Calculated properties

## Cu2InF8 (space group I422, No. 97)
r²SCAN results
density of states at the Fermi level: 0.42 per eV per atom

## BaRhZnGa2 (space group P4/mmm, No. 123)
r²SCAN results
enthalpy of formation: -0.5 eV/atom

## scheelite-type potassium perrhenate
r²SCAN results
K/G: 1.85
longitudinal acoustic velocity: 3.04 km/s
speed of sound (transverse waves): 1.70 km/s
average sound velocity: 1.89 km/s
characteristic Debye temperature Θ: 220 K
minimum lattice thermal conductivity: 0.54 W/m-K

## ZrAsO4 (space group Cm)
r²SCAN results
effective mass of holes at 14° to the ab-plane normal: 2.6 m0
hole effective mass along b: 4.1 m0
hole effective mass at 14° from the a axis: 7.2 m0

## NaPb2ScO6 (space group R3, No. 146)
HSE results
calculated band gap: 2.0 eV

## Ca6Pt2Au (space group Immm, No. 71)
r²SCAN results
real part of the dielectric function at 633 nm: -11
imaginary part of the dielectric constant at a wavelength of 633 nm: 17

## Fe2Ni5Al (space group I4/mmm, No. 139)
r²SCAN results
m(Fe): 2.96 Bohr magnetons
m(Al): -0.04 Bohr magnetons

## Li4Ni3Fe3Sn2O16 (space group Cm, No. 8)
r2SCAN+U results
energy above the convex hull: 50 meV per atom
density: 5.08 g/cc
energy of formation including the spin-orbit interaction: -1.611 eV/atom